DFT results

| formula | symmetry | case | theory | remark | result |
|---|---|---|---|---|---|
| cubic AlRu | Pm-3m | stretched along [210], otherwise unconstrained | r2SCAN | past the first instability in r2SCAN | bond length d of the most stretched Ru–Ru pair at a tensile strain of 17.5% 3.452 Å; bond length d of the most stretched Ru–Ru pair at a tensile strain of 19.1% 3.499 Å; bond length d of the most stretched Ru–Ru pair at a tensile strain of 19.7% 3.518 Å; bond length d of the most stretched Ru–Ru pair at a tensile strain of 20% 3.530 Å; bond length d of the most stretched Ru–Ru pair at a tensile strain of 20.6% 3.559 Å; bond length d of the most stretched Ru–Ru pair at a tensile strain of 21.2% 3.635 Å |
| cubic Ru | Fm-3m | stretched along [100] with all other stress components relaxed to a constant 4 GPa hydrostatic pressure, stress and strain in excess of their hydrostatic values | r2SCAN | - | bond length d of the most stretched Ru–Ru pair at a tensile strain of 0% 2.666 Å; bond length d of the most stretched Ru–Ru pair at a tensile strain of 1% 2.675 Å; bond length d of the most stretched Ru–Ru pair at a tensile strain of 2.5% 2.689 Å; bond length d of the most stretched Ru–Ru pair at a tensile strain of 5% 2.714 Å |